{"formula": "amorphous In-Ga-Zn oxide (In:Ga:Zn = 10:1:1)", "case": "O atom (bonded to 3 In and 1 Ga; 3.28 Å from the defect) at an O vacancy (charge 0; the missing O was bonded to 3 In; nearest metals In at 1.8 Å, In at 1.8 Å, In at 3.0 Å, In at 3.2 Å and In at 3.5 Å)", "xc": "HSE06 on r2SCAN geometries", "remark": "such values missed their lab check; a learned potential made the glass", "quadrupole coupling C_Q of ¹⁷O [MHz]": -0.74}